[DFT-PBE] WAlN2 (space group P3m1), (11-20) surface, 7.5 Å film: mean NN distance = 1.893 Å, film thickness (nucleus to nucleus) = 6.185 Å, minimum atomic pair distance r_min = 1.827 Å
[DFT-PBE] TiS, (10-10) slab, ca. 8 Å thick, outermost sulfur exchanged for tellurium: mean NN distance = 2.461 Å, thickness d from the bottommost to the topmost atom = 8.668 Å, nearest-neighbour separation between a substitutional atom and the host film = 2.836 Å
[DFT-PBEsol] YSc3InN5 (space group I4mm), (110) surface, 6.9 Å film: mean NN distance = 2.206 Å, film thickness (nucleus to nucleus) = 4.803 Å, minimum atomic pair distance r_min = 2.104 Å
[PBE+D3(BJ)] orthorhombic PbO, two-dimensional crystal, 4-layer stack: mean NN distance = 2.256 Å, thickness d from the bottommost to the topmost atom = 20.43 Å, mean layer spacing = 5.899 Å
[DFT-PBE] chalcopyrite AgGaS₂, (110) surface, 6.1 Å thin film: mean NN distance = 2.321 Å, film thickness (nucleus to nucleus) = 4.860 Å, minimum atomic pair distance r_min = 2.212 Å
[DFT-PBE] PdNi₂ (space group #139), (101) surface, 10.3 Å thin film: mean NN distance = 2.462 Å, film thickness (nucleus to nucleus) = 8.931 Å, minimum atomic pair distance r_min = 2.384 Å
[DFT-PBEsol] ordered Hf₀.₅Zr₀.₅N (space group #59), (100) surface, 7.9 Å thin film: mean NN distance = 2.154 Å, film thickness (nucleus to nucleus) = 6.271 Å, minimum atomic pair distance r_min = 2.069 Å
[DFT-PBE] Ga₆Te₃SeS₂, two-dimensional crystal: mean NN distance = 2.512 Å, thickness d from the bottommost to the topmost atom = 4.961 Å, a = 6.798 Å, average bond length from Se to its 3 closest atoms = 2.565 Å, average bond length from S to its 3 closest atoms = 2.443 Å
[DFT (r2SCAN)] B2 W₀.₅Mo₀.₅, (110) surface, 13.3 Å thin film: mean NN distance = 2.686 Å, film thickness (nucleus to nucleus) = 11.05 Å, minimum atomic pair distance r_min = 2.647 Å
[DFT-PBE] ordered Si₁.₅Ge₀.₅C (space group #119), (100) surface, 4.9 Å thin film: mean NN distance = 1.961 Å, film thickness (nucleus to nucleus) = 4.672 Å, minimum atomic pair distance r_min = 1.833 Å
[DFT-PBEsol] B2 ScAl (space group #221), (110) surface, 11.8 Å thin film: mean NN distance = 2.885 Å, film thickness (nucleus to nucleus) = 9.739 Å, minimum atomic pair distance r_min = 2.848 Å
[DFT-PBEsol] Cu (space group #225), (110) surface, 5.0 Å thin film: mean NN distance = 2.453 Å, film thickness (nucleus to nucleus) = 3.609 Å, minimum atomic pair distance r_min = 2.453 Å
[PBE+D3(BJ)] 1T-SnSSe, two-dimensional crystal, 1L: mean NN distance = 2.641 Å, thickness d from the bottommost to the topmost atom = 3.084 Å, a = 3.745 Å
[DFT-PBEsol] Pb6S5Se (space group P-3m1), (10-10) surface, 7.3 Å film: mean NN distance = 2.717 Å, film thickness (nucleus to nucleus) = 6.224 Å, minimum atomic pair distance r_min = 2.680 Å
[DFT-PBE] CuO (space group #131), (101) surface, 5.1 Å thin film: mean NN distance = 1.862 Å, film thickness (nucleus to nucleus) = 3.578 Å, minimum atomic pair distance r_min = 1.834 Å
[DFT-PBE] ZrVSi (space group #129), (100) surface, 3.7 Å thin film: mean NN distance = 2.541 Å, film thickness (nucleus to nucleus) = 1.865 Å, minimum atomic pair distance r_min = 2.471 Å